Q: What does MACE-MPA-0 (machine-learned potential) give for YNb2Al4 in I4/mmm?
A: The modulus of rigidity (Hill average) is 65.59 GPa, the Young's modulus E in the Hill approximation is 164.8 GPa, the c11 is 171.3 GPa, the c12 is 77.86 GPa, the c13 is 70.15 GPa and the c33 is 245.3 GPa.

Task: estimate the PBEsol+DMFT result for PdCN2 in #194.
Answer: maximum long-time d-shell magnetic moment in the paramagnetic phase 0.166 μ_B, maximum equal-time d-shell moment 1.061 μ_B and quasiparticle mass renormalisation 1.242

Q: What does MACE-MPA-0 (machine-learned potential) give for CuAg4Zn4 in #139 (on the lattice of AuAg4Zn4) (remark: doubtful: it relaxed to a cell whose proportions differ from the given one's by over 8%)?
A: The c11 is 74.64 GPa, the c12 is 60.05 GPa, the c13 is 69.16 GPa, the c33 is 68.59 GPa and the c44 is 45.18 GPa.

Task: estimate the DFT (r2SCAN) result for InGaCdO4 in #160.
Answer: computed minimum vertical band gap 1.185 eV